Simulation summary

RbKSeS [P3m1] by MACE-MPA-0 (machine-learned potential) => atomic volume 36.1 Å^3/atom
TiVP [P-62m] by MACE-MPA-0 (machine-learned potential) => atomic volume 13.5 Å^3/atom
CuInSnS4 [I-4] by DFT-LDA => atomic volume 22.1 Å^3/atom
YCuOSe [P4/nmm] by r2SCAN meta-GGA => atomic volume 16.4 Å^3/atom